First-principles data

DFT (PBE) run on TiTaAl2 (#156), (0001) biaxial strain, ε = -1.2% finished: a-axis lattice constant = 2.905 Å, unit-cell parameter c = 27.69 Å, crystal density = 6.962 g/cm3, mean nearest-neighbour (NN) spacing = 2.830 Å, min. Al–1NN distance = 2.805 Å, longest center-to-vertex distance in the Al coordination polyhedron = 2.905 Å
MACE-MPA-0 (machine-learned potential) run on FeMn3Te4 (#12) finished: GH = 20.88 GPa, E_Hill = 52.52 GPa